Computed values

CsMg₂RhTa₃O₁₂H in P1̄, No. 2 / r²SCAN / volume 13 Å³ per atom
GaLuBaO₂Se₂ in Pnma, No. 62 / r2SCAN+rVV10 / volume 22 Å³ per atom
In₂Pr₅As₄ in I4/mmm, No. 139 / r²SCAN / volume 28 Å³ per atom
germanium monoarsenide (GeAs) in R3̄, No. 148 / r²SCAN / volume 31 Å³ per atom
Ga₄Tl₂O₉ in P3c1, No. 158 / r²SCAN / volume 11 Å³ per atom
GaLaN in Cmcm, No. 63 / r2SCAN+rVV10 / volume 18 Å³ per atom
BiMgCs in P4/nmm, No. 129 / r²SCAN / volume 39 Å³ per atom
Zn₁₅GeS₁₆ in I4̄3m, No. 217 / r²SCAN / volume 20 Å³ per atom